Computed values

initially bare Pd(111), after adsorbing 15.3 F per nm², 0.79 nm² cell / r2SCAN+rVV10 (remark: a rebuilt layer, which a real surface needn't reach; from a provisional projection; its electronic state is in doubt; r2SCAN+rVV10's magnetism here may be an artefact) / bond-averaged F-Pd ICOHP for added F atoms with Pd coordination number 2: -2.32 eV / mean fluorine–palladium bond order (ICOBI) for added fluorine bound to 2 Pd: 0.31